InPuCl5 (No. 1) was studied in r2SCAN+U, where its shortest In–Cl bond length equals 2.43 Å and its shortest Pu–Cl bond length equals 2.69 Å.

Within r²SCAN, BaBi2Nb2O9 (barium bismuth niobate) (No. 36) is found to have a shortest Nb–O bond length of 1.87 Å, a shortest Bi–O bond length of 2.15 Å and a shortest Ba–O bond length of 2.76 Å.

Pb2TmSbO6 (No. 15) was studied in r²SCAN, where its shortest Sb–O bond length equals 1.99 Å, its shortest Tm–O bond length equals 2.17 Å and its shortest Pb–O bond length equals 2.47 Å.

C14H12CuN6O2S2 (No. 2) was studied in r2SCAN+rVV10, where its shortest N–H bond length equals 1.02 Å, its shortest C–H bond length equals 1.08 Å, its shortest C–N bond length equals 1.18 Å, its shortest C–O bond length equals 1.26 Å, its shortest C–S bond length equals 1.63 Å and its shortest Cu–N bond length equals 1.94 Å.

Within r²SCAN, ScZrFeRh (P4mm) is found to have a shortest Zr–Fe bond length of 2.70 Å, a shortest Sc–Fe bond length of 2.78 Å and a shortest Sc–Rh bond length of 2.80 Å.

Sr5AgZn4 (No. 123) was studied in r²SCAN, where its shortest Sr–Zn bond length equals 3.36 Å and its shortest Sr–Ag bond length equals 3.38 Å.

Within r2SCAN+U, Rb3WCl2F6 (P-3m1) is found to have a shortest W–F bond length of 1.90 Å, a shortest Rb–F bond length of 3.13 Å and a shortest Rb–Cl bond length of 3.24 Å.

Within r²SCAN, MnAu5Zn4 (No. 123) is found to have a shortest Au–Zn bond length of 2.72 Å and a shortest Mn–Au bond length of 2.78 Å.

Within r²SCAN, K2LiVO4 (No. 36) is found to have a shortest V–O bond length of 1.71 Å, a shortest Li–O bond length of 1.86 Å and a shortest K–O bond length of 2.66 Å.

Ca2NiIr4Ge3 (P-4m2) was studied in r²SCAN, where its shortest Ir–Ge bond length equals 2.43 Å, its shortest Ni–Ir bond length equals 2.45 Å and its shortest Ca–Ir bond length equals 3.17 Å.

Within r²SCAN, YNi5Al7 (Imm2) is found to have a shortest Ni–Al bond length of 2.42 Å, a closest Al–Al contact distance of 2.64 Å and a shortest Y–Al bond length of 2.84 Å.

Within r²SCAN, ThAl2 (Fd-3m) is found to have a closest Al–Al contact distance of 2.84 Å and a shortest Th–Al bond length of 3.33 Å.

Within r2SCAN+rVV10, Hg3OsF6 (No. 12) is found to have a shortest Os–F bond length of 1.89 Å and a closest Hg–Hg contact distance of 2.88 Å.

Zr2AuGa3 (No. 69) was studied in r²SCAN, where its closest Ga–Ga contact distance equals 2.50 Å, its shortest Au–Ga bond length equals 2.53 Å, its shortest Zr–Ga bond length equals 2.98 Å and its shortest Zr–Au bond length equals 2.99 Å.

CaPuO4 (R-3m) was studied in r2SCAN+U, where its shortest Pu–O bond length equals 1.94 Å and its shortest Ca–O bond length equals 2.39 Å.

Within r²SCAN, SrGe2 (strontium digermanide) (No. 186) is found to have a closest Ge–Ge contact distance of 2.58 Å and a shortest Sr–Ge bond length of 3.12 Å.

Hf6VRh5 (Pmmn) was studied in r²SCAN, where its shortest Hf–Rh bond length equals 2.65 Å and its shortest Hf–V bond length equals 2.84 Å.

C10H20N2O2 (P-1) was studied in r2SCAN+rVV10, where its shortest H–N bond length equals 1.02 Å, its shortest C–H bond length equals 1.09 Å and its shortest C–O bond length equals 1.23 Å.

Within r²SCAN, Pd2ZrGa (No. 194) is found to have a shortest Pd–Ga bond length of 2.59 Å and a shortest Pd–Zr bond length of 2.85 Å.

VCrAs2 (No. 26) was studied in r²SCAN, where its shortest V–As bond length equals 2.49 Å and its shortest Cr–As bond length equals 2.52 Å.

Within r2SCAN+rVV10, LiNpICl4 (C2/m) is found to have a shortest Li–Cl bond length of 2.44 Å, a shortest Np–Cl bond length of 2.53 Å and a shortest Np–I bond length of 3.07 Å.

Within r²SCAN, SrZn2SnGe (No. 107) is found to have a shortest Zn–Ge bond length of 2.61 Å, a shortest Sn–Ge bond length of 2.70 Å and a shortest Sr–Zn bond length of 3.45 Å.

Within r²SCAN, Pd6AgAu (No. 123) is found to have a shortest Pd–Ag bond length of 2.79 Å, a shortest Pd–Au bond length of 2.79 Å and a closest Pd–Pd contact distance of 2.79 Å.

Within r2SCAN+rVV10, TlSrSmBr6 (No. 163) is found to have a shortest Sm–Br bond length of 2.86 Å, a shortest Sr–Br bond length of 3.03 Å and a shortest Tl–Br bond length of 3.28 Å.